First-principles data

Compound, Space group, Case, Functional, Remark, Result
SnGeSi2O8, Pm, 1 + 1 superlattice, PBE, doubtful: it includes the strain energy of another functional's geometry, formation energy per atom -1.97 eV atom⁻¹
Zn6SSe5, Cm, -, GLLB-SC, -, orientationally averaged effective hole mass (harmonic average) 0.363 mₑ
Zn4S2TeSe, P-4m2, 1 + 1 superlattice, LAK, doubtful, orientationally averaged effective hole mass (harmonic average) 0.483 mₑ
BP, -, "2D form, two layers, turned 180°, B over B", HSE06, -, computed smallest direct gap 0.871 eV